First-principles data

[PBEsol ΔSCF on r2SCAN+rVV10 geometries] hydroxylated (-111) face of monoclinic-phase HfO2 bearing 2.3 terminal and 2.3 bridging OH groups per square nanometer, O atom (in C9H24HfN3O3; bonded to 2 O, and to Hf of the surface) of the adsorbed product of the step O-Hf(NEtMe)3* + O3 → O-Hf(NEtMe)2(NMeCHMe-OOOH)* (earlier: Hf(NEtMe)4 binds at O-H and loses NEtMe as HNEtMe), adsorption density 0.76 nm⁻² (remark: not checked against measurements; the product may have lower forms; less sure, as electrons probably drifted into a level that the hole pulls down): core-level O 1s binding-energy shift (relative to O bonded to 2 O in gaseous O3) = -6.80 eV
[HSE06 ΔSCF on r2SCAN geometries] amorphous InGaZnO4 with a low mass density of 5.24 g cm⁻³, O atom (neighbours Ga at 1.82 Å (which has 3 O), Zn at 1.92 Å (4 O), Ga at 1.95 Å (5 O); 2.71 Å from the defect) at interstitial H (charge -1; as H on metal; nearest metals Ga at 1.6 Å, Zn at 1.8 Å, Ga at 3.0 Å, Zn at 3.2 Å and Ga at 3.3 Å) (remark: not checked against measurements; a learned potential made the glass; usually not the lowest form at this charge; without the cell's charged background, about 0.2 eV higher per unit of positive charge): ΔBE(O 1s) relative to the O mean in the defect-free film = -0.12 eV
[HSE06 ΔSCF on r2SCAN geometries] α-Al2O3 in R-3c, Sc on Al's site, charge 0, atom: O with 3 Al at 1.84 to 1.98 Å and 1 Sc at 2.13 Å, 2.1 Å from the defect (remark: such values missed their lab check): O 1s binding energy shift with respect to the pristine bulk = -0.23 eV
[RPBE ΔSCF on r2SCAN+rVV10 geometries] Ir(111) (clean surface), O atom (bonded to 3 Ir of the surface) of adsorbed atomic O, adsorption density 0.98 nm⁻² (remark: not checked against measurements): work-function-corrected O 1s binding energy shift vs. O with 2 bonded H neighbours in H2O vapour (Φ of the adsorbate-free surface added) = -4.23 eV
[PBEsol ΔSCF on r2SCAN+rVV10 geometries] amorphous SiO2 with 4.1 OH per nm², O atom (in C7H8OSi; bonded to C and Si; accepting an H bond from O) of the adsorbed product of the step O-H* + O-SiPh(OMe)2* → (O)2SiPh(OMe)* + MeOH (earlier: SiPh(OMe)3 binds at O-H and loses OMe as MeOH), coverage 0.69 per nm² (remark: not checked against measurements; one small patch, and a learned potential made the glass; the surface is metastable, as it has a lower form; the product may have lower forms): core-level O 1s binding-energy shift (relative to O bonded to C and Si in gaseous SiPh(OMe)3) = 0.49 eV
[RPBE ΔSCF on r2SCAN+rVV10 geometries] bare Rh(111), O atom (in CO; bonded to C; one of 2 alike) of reacted dicobalt hexacarbonyl tert-butylacetylene (split into C10H10Co2O4 (on Rh) and 2 × CO (on Rh)), coverage 1.01 per nm² (remark: not checked against measurements; other products may be lower): core-level O 1s binding-energy shift (relative to O bonded to C in gaseous CCTBA, after adding the adsorbate-free surface's work function) = -4.00 eV
[r2SCAN ΔSCF on HSE06 geometries] interface model of monoclinic HfO2(001) on a-SiO2, O atom (bonded to 2 Si at 1.63 to 1.67 Å with an angle of 117°; 1.2 Å into the amorphous SiO2 from the interface) in a stack (remark: atoms' shifts narrowly missed their lab check; one small model of the interface; includes this model's interface dipole): O 1s core-level shift (CLS) referenced to the mean binding energy within the m-HfO2 layer = 1.35 eV
[RPBE ΔSCF on r2SCAN+rVV10 geometries] clean RuAl(110), O atom (in O3Ru; bonded to Ru, and to 2 Al and Ru of the surface) of reacted RuO4 (split into O2Ru (on Al and Ru) and 2 × O (on Al and Ru)), adsorption density 1.00 nm⁻² (remark: not checked against measurements; other products may be lower): O 1s XPS chemical shift referenced to O bonded to Ru in the free RuO4 molecule after addition of the adsorbate-free surface's work function = -4.64 eV
[HSE06 ΔSCF] orthorhombic Hf0.5Zr0.5O2(100) on amorphous SiO2, O atom (bonded to 2 Hf at 2.09 to 2.10 Å and 1 Zr at 2.21 Å; 0.3 Å from the defect's centre; 5.5 Å into the orthorhombic Hf0.5Zr0.5O2 from the interface) at an O vacancy (charge +2; 5.7 Å into the orthorhombic Hf0.5Zr0.5O2 from the interface) in a stack (remark: atoms' shifts narrowly missed their lab check; one small model of the interface; the alloy is an ordered stand-in; atoms move off their sites; the defect has rebonded away from its first site): O 1s BE shift vs. the same atom without the defect = 1.16 eV
[HSE06 ΔSCF] amorphous SiO2 on an amorphous InGaZnO4 substrate, O atom (bonded to 1 H at 0.97 Å, 1 Si at 1.65 Å and 1 In at 2.30 Å; bonded to the added H; 1.0 Å into the amorphous SiO2 from the interface) at interstitial H (charge +1; 1.8 Å into the amorphous SiO2 from the interface) in a stack (remark: atoms' shifts narrowly missed their lab check; one small model of the interface; includes a wider rearrangement of the stack): O 1s BE shift vs. the same atom without the defect = 3.15 eV
[HSE06 ΔSCF] unstrained Si0.5Ge0.5(001) with an overlayer of SiO2, O atom (bonded to 2 Si at 1.63 to 1.67 Å with an angle of 117°; 3.1 Å from the defect's centre; 0.4 Å into the amorphous SiO2 from the interface) at a Ge dangling bond (backed by two Si and one Ge) (charge +1; 1.7 Å into the Si0.5Ge0.5 from the interface) in a stack (remark: atoms' shifts narrowly missed their lab check; one small model of the interface; the alloy is an ordered stand-in): oxygen 1s binding energy minus its average over the interior of the amorphous SiO2 lacking the defect = -0.85 eV
[r2SCAN ΔSCF on r2SCAN+rVV10 geometries] clean NiSi(010) slab (Miller indices referred to the Pnma cell with b shortest), O atom (bonded to H and C, and to Si of the surface) of intact adsorbed iPrOH, adsorption density 0.89 nm⁻² (remark: not checked against measurements; the thin slab distorts; the surface is metastable, as it has a lower form): core-level O 1s binding-energy shift (relative to O bonded to H and C in gaseous iPrOH, after adding the adsorbate-free surface's work function) = 0.05 eV, initial-state part of the O 1s shift (relative to O bonded to H and C in gaseous iPrOH, after adding the adsorbate-free surface's work function) = 3.42 eV, final-state (screening) part of the O 1s shift (relative to O bonded to H and C in gaseous iPrOH, after adding the adsorbate-free surface's work function) = -3.37 eV
[r2SCAN ΔSCF] monoclinic ZrO2 in #14, tin-for-zirconium substitution (SnZr), charge -2, atom: O with 3 Zr at 2.11 to 2.19 Å and 1 Sn at 2.60 Å, 2.6 Å from the defect (remark: such values missed their lab check): oxygen 1s core-electron binding energy minus its value at the same site in the defect-free lattice = -0.91 eV, O 1s XPS chemical shift vs. the mean of all oxygen sites in the defect-free crystal = -0.69 eV, O 1s initial-state CLS vs. the equivalent site in defect-free bulk = -0.74 eV, final-state contribution to the O 1s core-level shift relative to the same site in the perfect crystal = -0.17 eV
[r2SCAN ΔSCF] amorphous In-Ga-Zn oxide (In:Ga:Zn = 1:2:1), O atom (neighbours Ga at 1.79 Å (which has 4 O), In at 2.08 Å (5 O), In at 2.31 Å (6 O); 2.77 Å from the defect) at an O vacancy holding one H (charge -1; as H on metal; the missing O was bonded to 1 In and 2 Ga; nearest metals Ga at 1.9 Å, In at 2.5 Å, Ga at 2.7 Å, In at 3.0 Å and In at 3.6 Å) (remark: not checked against measurements; a learned potential made the glass; metals trap two of the electrons, and in HSE06 such forms are almost never as stable as charge +1; includes a lasting rearrangement of the glass; without the cell's charged background, about 0.2 eV higher per unit of positive charge): ΔBE(O 1s) relative to the O mean in the defect-free film = -0.17 eV
[PBEsol ΔSCF on r2SCAN+rVV10 geometries] Al(111) (clean surface), O atom (bonded to C, and to Al of the surface) of intact adsorbed acetic acid, adsorption density 0.91 nm⁻² (remark: not checked against measurements): O 1s XPS chemical shift referenced to O bonded to C in the free AcOH molecule after addition of the adsorbate-free surface's work function = -2.91 eV
[LAK ΔSCF on r2SCAN geometries] amorphous In-Ga-Zn oxide (In:Ga:Zn = 2:2:1), O atom (of a hydroxyl; neighbours Ga at 1.83 Å (which has 4 O), In at 2.18 Å (5 O); H at 0.986 Å; 0.99 Å from the defect) at interstitial H (charge +1; as a hydroxyl; nearest metals Ga at 2.3 Å, Ga at 2.5 Å, Zn at 2.6 Å, In at 2.7 Å and Zn at 3.2 Å) (remark: a learned potential made the glass; without the cell's charged background, about 0.2 eV higher per unit of positive charge): ΔBE(O 1s) relative to the O mean in the defect-free film = 1.59 eV
[HSE06 ΔSCF on r2SCAN geometries] a-In-Ga-O (cation ratio In:Ga = 1:2), O atom (neighbours Ga at 2.02 Å (which has 5 O), In at 2.07 Å (5 O), In at 2.11 Å (5 O), Ga at 2.20 Å (5 O); 2.73 Å from the defect) at an O vacancy (charge 0; the missing O was bonded to 2 In and 2 Ga; nearest metals Ga at 1.5 Å, In at 1.9 Å, In at 2.3 Å, Ga at 2.5 Å and Ga at 3.4 Å) (remark: not checked against measurements; a learned potential made the glass): ΔBE(O 1s) relative to the O mean in the defect-free film = -0.45 eV
[r2SCAN ΔSCF on HSE06 geometries] amorphous Al2O3 on an amorphous SiO2 substrate, O atom (bonded to 1 Si at 1.77 Å and 2 Al at 1.89 to 1.92 Å; 1.7 Å from the defect's centre; 0.4 Å into the amorphous SiO2 from the interface) at an O vacancy (charge +2; 1.2 Å into the amorphous Al2O3 from the interface) in a stack (remark: atoms' shifts narrowly missed their lab check; one small model of the interface; includes a wider rearrangement of the stack; includes this model's interface dipole): oxygen 1s binding energy minus its average over the interior of the amorphous Al2O3 lacking the defect = 2.95 eV
[r2SCAN ΔSCF] Ge, arsenic at a substitutional site complexed with an oxygen interstitial (As_{Ge}–O_{i}), at the measured lattice, charge +1, atom: O with 2 Ge at 1.78 to 1.80 Å, part of the defect (remark: such values missed their lab check; one k-point can split like atoms by about 0.3 eV): O 1s core-level shift with respect to the oxygen interstitial in the 0 charge state = 0.36 eV, initial-state component of the O 1s XPS chemical shift, referenced to the oxygen interstitial in the 0 charge state = 0.36 eV, final-state relaxation contribution to the O 1s BE shift (reference: O interstitial at charge 0) = 0.00 eV
[r2SCAN ΔSCF] a-In-Zn-O (cation ratio In:Zn = 1:5), O atom (neighbours Zn at 1.99 Å (which has 4 O), Zn at 2.01 Å (3 O), Zn at 2.05 Å (4 O), In at 2.12 Å (5 O); 2.96 Å from the defect) at an O vacancy holding one H (charge -1; as H on metal; the missing O was bonded to 4 Zn; nearest metals Zn at 1.8 Å, Zn at 1.9 Å, Zn at 2.1 Å, Zn at 2.7 Å and Zn at 3.1 Å) (remark: not checked against measurements; a learned potential made the glass; it may ionize in a larger cell; metals trap two of the electrons, and in HSE06 such forms are almost never as stable as charge +1; without the cell's charged background, about 0.2 eV higher per unit of positive charge): ΔBE(O 1s) relative to the O mean in the defect-free film = -0.11 eV
[PBEsol ΔSCF on HSE06 geometries] amorphous Al2O3 on an amorphous InGaZnO4 substrate, O atom (bonded to 3 Al at 1.77 to 2.00 Å; 2.2 Å from the defect's centre; 5.4 Å into the amorphous Al2O3 from the interface) at an O vacancy (charge +2; 5.1 Å into the amorphous Al2O3 from the interface) in a stack (remark: atoms' shifts narrowly missed their lab check; one small model of the interface; includes a wider rearrangement of the stack; the band offset between the layers probably has the wrong sign): oxygen 1s binding energy minus its average over the interior of the amorphous InGaZnO4 lacking the defect = 1.54 eV, O 1s initial-state shift with respect to the average binding energy in the interior of the amorphous InGaZnO4 without the defect = 0.28 eV, final-state contribution to the O 1s core-level shift relative to the mean line inside defect-free amorphous InGaZnO4 = 1.26 eV
[r2SCAN ΔSCF on r2SCAN+rVV10 geometries] Ru(0001) (clean surface), O atom (in C9H10O3Ru; bonded to C) of reacted tricarbonyl(2,3-dimethylbutadiene)ruthenium (split into C8H10O2Ru (on Ru) and CO (on Ru)), adsorption density 0.99 nm⁻² (remark: not checked against measurements; other products may be lower; a charge-transfer final state, so the main line may lie higher): ΔEB(O 1s) with Φ of the adsorbate-free surface added, referenced to the O site bonded to C in gaseous Ru(2,3-dimethylbutadiene)(CO)3 = -1.73 eV, final-state (screening) part of the O 1s shift (relative to O bonded to C in gaseous Ru(dmbd)(CO)3, after adding the adsorbate-free surface's work function) = -2.23 eV
[LAK ΔSCF on r2SCAN geometries] monoclinic HfO2(010) slab contacted on both sides by TiN(001), O atom (bonded to 1 Ti at 2.02 Å and 2 Hf at 2.02 to 2.09 Å; 2.7 Å from the defect's centre; 2.0 Å into the monoclinic HfO2(010) from the electrode's outer plane) at C on O's site (2.2 Å into the monoclinic HfO2(010) from the electrode's outer plane) in a stack (remark: atoms' shifts narrowly missed their lab check; one small model of the interface; the stack has a lower, rebuilt form; includes a wider rearrangement of the stack; the shift's zero is unsure by a few tenths of an eV): ΔBE(O 1s) vs. the defect-free m-HfO2(010) mean at 3–5.5 Å from the metal = -0.98 eV
[r2SCAN ΔSCF on HSE06 geometries] In-terminated InP(001)/HfO2 heterostructure, O atom (bonded to 1 Hf at 1.98 Å and 2 In at 2.10 to 2.21 Å; 0.4 Å into the InP from the interface) in a stack (remark: atoms' shifts narrowly missed their lab check; one small model of the interface; includes this model's interface dipole): EB − ⟨EB⟩ for O 1s (average taken inside the amorphous HfO2) = -0.44 eV